Simulation summary

* adsorbate-free Ru(0001), O atom (bonded to 3 Ru of the surface) of the adsorbed product of the step RuO4 → RuO3* + O*, adsorbed at a surface density of 0.99 × 10¹⁴ per cm²: RPBE ΔSCF on r2SCAN+rVV10 geometries (remark: not checked against measurements; the product may have lower forms) O 1s BE shift (after adding the work function of the surface without adsorbates, reference: O attached to Ru in RuO4 vapor) -3.90 eV
* amorphous InGaZnO4, O atom (neighbours Ga at 1.87 Å (which has 4 O), Zn at 1.90 Å (3 O), Zn at 1.99 Å (4 O), In at 2.36 Å (5 O); 2.94 Å from the defect) at an O vacancy (charge +2; the missing O was bonded to 1 Ga and 2 Zn; nearest metals Zn at 2.6 Å, Zn at 2.8 Å, Zn at 2.9 Å, Ga at 2.9 Å and Ga at 3.5 Å): HSE06 ΔSCF on r2SCAN geometries (remark: not checked against measurements; a learned potential made the glass; without the cell's charged background, about 0.2 eV higher per unit of positive charge) O 1s core-level binding energy shift relative to the O average in the defect-free film 0.87 eV
* hydroxylated α-cristobalite SiO2(101) (single silanols, 4.9 OH/nm²), O atom (in C6H20HfN3O3Sn; bonded to Sn and Hf; accepting an H bond from O) of the adsorbed product of the step Hf-O-H* + Sn(NMe2)4 → Hf-O-Sn(NMe2)3* + HNMe2 (earlier: HfCl4 binds at O-H and loses Cl as HCl, then H2O replaces the grafted group's Cl with OH, releasing HCl (three times)), adsorbed at a surface density of 0.61 × 10¹⁴ per cm²: PBEsol ΔSCF on r2SCAN+rVV10 geometries (remark: not checked against measurements; the product may have lower forms) O 1s core-level shift with respect to O bound to 2 H atoms in gaseous H2O -3.98 eV
* In2O3 (amorphous), O atom (neighbours In at 2.06 Å (which has 4 O), In at 2.21 Å (4 O), In at 2.24 Å (5 O); 2.84 Å from the defect) at an O vacancy (charge 0; the missing O was bonded to 3 In; nearest metals In at 1.7 Å, In at 2.0 Å, In at 2.6 Å, In at 3.8 Å and In at 3.8 Å): HSE06 ΔSCF on r2SCAN geometries (remark: not checked against measurements; a learned potential made the glass; it may ionize in a larger cell) O 1s core-level binding energy shift relative to the O average in the defect-free film -0.19 eV